Computed values

Calculations on rhombohedral Ca4Pt4Si3Ge (R3) with LDA (remark: doubtful: it includes the strain energy of another functional's geometry) yield an E_mix (ref. CaPtSi and CaPtGe, both P213) of -3.169 meV per atom.
With rev-vdW-DF2, we obtain for rhombohedral Ca4Pt4SiGe3 (R3) (remark: doubtful: it includes the strain energy of another functional's geometry) an E_mix (ref. CaPtSi and CaPtGe, both P213) of -2.518 meV per atom.